First-principles data

[r2SCAN] Cu (Fm-3m), Co-O pair (Co on Cu's site and interstitial O), 108-site supercell, 3.14 Å apart, sharing 3 host neighbours, O beside 6 Cu: shortest O-Cu interatomic distance = 1.96 Å